First-principles data

Pt3Mg(111) [Pm-3m], t_film = 6.8 Å by PBEsol → surface energy 1.79 J/m2
Ir3PtGa4 [P4/mmm], (110) surface, 10.3 Å film by r2SCAN → surface energy 1.53 J/m2
RbNaSe [P4/nmm], (100) surface, 12.0 Å film by LAK (remark: doubtful: it includes the strain energy of another functional's geometry) → surface energy 0.40 J/m2
Sc5C(11-20) [R-3m], t_film = 8.1 Å by r2SCAN → surface energy 1.56 J/m2
Au4Si(110) [I-42m], t_film = 8.0 Å by r2SCAN → surface energy 0.89 J/m2
AlScGe(100) [P4/nmm], t_film = 3.9 Å by PET-MAD-S 1.6 (machine-learned potential) → surface energy 1.27 J/m2
TiGaAl [I41/amd], (001) surface, 18.0 Å film by PET-OMat-S (machine-learned potential) → surface energy 1.57 J/m2
GaGe2Bi(110) [I-42d], t_film = 6.4 Å by r2SCAN → surface energy 0.63 J/m2
Fe8Co [I4/mmm], (110) surface, 11.9 Å film by r2SCAN → surface energy 2.57 J/m2
Zr2HfN(11-20) [R-3m], t_film = 6.4 Å by PET-OMat-S (machine-learned potential) → surface energy 1.77 J/m2
NiCoRu2Ge4(010) [Cm], t_film = 3.7 Å by HSE06 (remark: doubtful: it includes the strain energy of another functional's geometry) → surface energy 1.62 J/m2
ordered Mg0.25Zn0.75O(100) [Cmcm], t_film = 7.8 Å by r2SCAN → surface energy 3.05 J/m2
AlAu(001) [P4/nmm], t_film = 15.8 Å by r2SCAN → surface energy 0.97 J/m2
ordered Hf0.2Zr0.8Zn(110) [P4/mmm], t_film = 7.0 Å by MACE-MPA-0 (machine-learned potential) → surface energy 1.67 J/m2
BiCa2F(001) [P4/nmm], t_film = 8.8 Å by optB88-vdW → surface energy 0.62 J/m2
Ir2V(101) [I4_1/amd], t_film = 7.4 Å by vdW-DF2 (remark: doubtful: it includes the strain energy of another functional's geometry) → surface energy 2.39 J/m2